{"compound": "(100)-oriented intermetallic CrRu2 surface", "space_group": "Pnma", "system": "10.3 Å thick film", "method": "r²SCAN", "calculated band gap Eg [eV]": 0.00}